First-principles data

[RPBE//r2SCAN+rVV10] H-terminated Si(110) with one H per top-layer Si atom, removal of one surface atom as SiH(g), surface unit cell of 1.25 nm² (remark: not checked against measurements; an upper bound): E_rem, lowest value among the sites found, any ligands sourced from the surface = 5.36 eV
[PBEsol] grain boundary diffusion of Ga along the Σ7 (321)[1̄11] symmetric tilt boundary in fcc Au (remark: the same calculation in r2SCAN missed its lab check): segregation energy from the Au lattice interior, most stable bulk site as reference (negative = stable segregation) = -0.57 eV
[PBEsol] polar orthorhombic (Pca21) ZrO2 with Ce on 6.25% of the cation sites, (001) film at -2% biaxial strain, one quasi-random Zr30Ce2O64 cell (remark: not checked against measurements): a-axis lattice constant = 5.168 Å, lattice parameter b = 4.976 Å, c = 5.172 Å
[r2SCAN] amorphous In-Ga oxide (In:Ga = 1:1), O atom (bonded to 2 In and 1 Ga at 1.84 to 2.38 Å), defect-free, quenched sample 3 (remark: such values missed their lab check; a learned potential made the glass): oxygen-17 quadrupolar coupling C_Q = 5.58 MHz, quadrupole asymmetry parameter η = 0.43
[scalar-relativistic r2SCAN] neutral Cl atom interacting with a neutral Xe atom in vacuum, pair potential normalized to the Coulomb repulsion of the bare nuclei, lowest electronic state obtained (remark: not checked against measurements): screening function at r = 1.2 Å = 0.00767, screening function at r = 1.3 Å = 0.00567, screening function at r = 1.4 Å = 0.00416, screening function at r = 1.5 Å = 0.00306, screening function at r = 1.6 Å = 0.00226, screening function at r = 1.8 Å = 0.00121
[RPBE] Ru₂Si (ruthenium silicide) [#62], Ru interstitial (Ruᵢ) (remark: not checked against measurements; its lowest form is Ru on Si's site plus Si interstitial): effective defect formation energy in the stoichiometric compound at 300 °C = 3.30 eV, Eb (Ru on Si's site and Si interstitial, > 0 is attractive) = 0.51 eV
[r2SCAN] a-Ga₂O₃:Cl_i, charge -1, as a chloride ion, with Cl bonded to Ga at 2.20 Å (remark: a learned potential made the glass): highest harmonic vibrational frequency of the defect atoms (host fixed) = 333 1/cm, Bader charge on that Cl atom = -0.65 e
[r2SCAN+rVV10] 180° polarization domain wall on (112̄0) in wurtzite-structure Al₀.₉₁₇Gd₀.₀₈₃N, (11-20) armchair IDB, one 240-site random-alloy cell: mean Al bond length in the bulk-like region of a domain = 1.902 Å, mean Gd bond length in the bulk-like region of a domain = 2.229 Å, ⟨d(Al)⟩ at the DW = 1.895 Å, ⟨d(Gd)⟩ at the DW = 2.262 Å
[r2SCAN] amorphous In-Ga-Zn oxide (In:Ga:Zn = 5:1:3), O atom (bonded to 3 In and 1 Zn at 1.95 to 2.23 Å), defect-free, quenched sample 2 (remark: such values missed their lab check; a learned potential made the glass): oxygen-17 quadrupolar coupling C_Q = 2.04 MHz, quadrupole asymmetry parameter η = 0.68
[r2SCAN] Mo at the Σ5 [001] symmetric tilt grain boundary with (310) boundary plane in fcc Cu, areal solute density 1.24 atoms/nm² (remark: this method missed its lab check): segregation energy at the most stable site, relative to the most stable site in bulk Cu (negative = bound) = -0.82 eV
[harmonic transition-state theory on rev-vdW-DF2] the reaction RhO(cod)* → Rh(cod)* + O* on Rh(111), cod: 1,5-cyclooctadiene (remark: this method missed its lab check on barriers): lg(k_fwd/s⁻¹) at 200 °C = 11.6, lg(k_fwd/s⁻¹) at 300 °C = 11.8, lg(k_fwd/s⁻¹) at 400 °C = 11.9, log10(k_rev/s⁻¹) at 300 °C, per site at unit coverages = 10.4
[r2SCAN] intermetallic Mo₃Al [#223], oxygen trapped by the molybdenum vacancy, O coordinated by 1 Al and 3 Mo, vacancy formation energy included, O from H₂O releasing H₂, removed Mo referenced to elemental Mo (remark: not checked against measurements): E_sol (no ZPE) = 3.61 eV, solution energy E_sol including zero-point energy = 3.38 eV